First-principles data

Calculations on the neutral Te$_\text{Se}$ defect (next to 4 Hg) in CdHg$_5$Se$_2$Te$_4$ (Cm, no. 8) (periodic cell with 36 atoms) with hybrid DFT (HSE06) yield a calculated ε(lowest unoccupied) − ε(highest occupied) of 0.091 eV. Calculations on a neutral Al-on-Ga antisite (site 2 of 7) in Ga7AlAsSb7 (R3m) (48-atom cell) with r²SCANh yield a calculated ε(lowest unoccupied) − ε(highest occupied) of 0.162 eV. Calculations on the Zn$_\text{Tl}$ defect (site 2 of 2) in LaScSe$_4$Tl$_2$ (P2/m, no. 10) (1 out of 8) with r²SCAN0 yield a calculated ε(lowest unoccupied) − ε(highest occupied) of 1.605 eV, a total spin magnetic moment of the cell of 1 Bohr magnetons and a largest local magnetic moment (spin contribution) of 0.269 Bohr magnetons. With DFT-PBEsol, we obtain for the Fe$_\text{Ge}$ defect in Ba$_2$GeSe$_4$ (P2$_1$/m, no. 11) (1 out of 4) a calculated ε(lowest unoccupied) − ε(highest occupied) of 0.142 eV. With DFT-PBEsol, we obtain for a neutral N vacancy (site 4 of 8) in ScInAl6N8 (P3m1) (48-atom cell) a calculated ε(lowest unoccupied) − ε(highest occupied) of 0.000 eV. Calculations on the C$_\text{N}$ defect (site 2 of 4) in AlGa$_6$N$_7$ (I$\bar{4}$m2, no. 119) (7.14% C-doped) with hybrid DFT (HSE06) yield a calculated ε(lowest unoccupied) − ε(highest occupied) of 0.000 eV. With DFT-PBEsol, we obtain for a neutral N interstitial in BaLaNO (Pmc21) (32-atom cell) a calculated ε(lowest unoccupied) − ε(highest occupied) of 0.183 eV. Calculations on the neutral Al$_\text{Ga}$ defect (site 3 of 3) in AlAs$_3$Ga$_3$N (Pm, no. 6) (periodic cell with 32 atoms) with DFT (r2SCAN) yield a calculated ε(lowest unoccupied) − ε(highest occupied) of 0.000 eV.